Computed values

Q: What does optPBE-vdW give for an indium substitutional on gallium (8-fold site) in Y₃Ir₂Ga₉ (space group C2/m, monoclinic) (1 of 18 replaced)?
A: The density of states within about 0.4 eV of the Fermi energy is 0.301 states/eV per atom.

Q: What does M05-2X give for Cl substituting for S (5-fold site) in Ba2SiO2S2 (space group P21/m) (1 in 8)?
A: The calculated largest energy gap near the Fermi level is 4.234 eV, the calculated E_LUMO − E_HOMO is 4.234 eV, the total magnetic moment per cell is 1 μB and the maximum spin magnetic moment on a single atom is 0.233 μB.

Q: What does r²SCAN give for TiNi2Ga (space group P4/mmm)?
A: The density of states within about 0.2 eV of the Fermi energy is 0.738 states/eV per atom and the average Fermi velocity is 2.905 10⁵ m/s.

Q: What does PBEsol give for a gold substitutional on silicon in chalcopyrite MgSiAs₂ (10% Au substitution) (remark: doubtful: the moment doesn't fit the electron count, so bands are partly filled on this k-mesh)?
A: The total magnetic moment per cell is 0.706 μB and the maximum spin magnetic moment on a single atom is 0.083 μB.

Q: What does PET-OMat-S (machine-learned potential) give for Ga₄NP₂As (space group P3m1, trigonal)?
A: The heat of formation is -0.22 eV per atom.

Task: estimate the PBEsol result for an aluminum substitutional on tin in Sr₂CaSnTe₄ (space group P2/m, monoclinic) (1 of 4 replaced).
Answer: substitution energy 0.87 eV

Q: What does r²SCAN give for a film with its surfaces parallel to the (100) planes of CaAuGa (thickness t ≈ 8 Å (ordered-cell indices), Sr substitution at the outermost Ca sites)?
A: The density of states within about 0.2 eV of the Fermi energy is 0.528 states/eV per atom.

Q: What does r²SCAN give for the (11-20) surface of Ba2PdGe (space group R3m) (4.5 Å film)?
A: The density of states within about 0.2 eV of the Fermi energy is 1.246 states/eV per atom.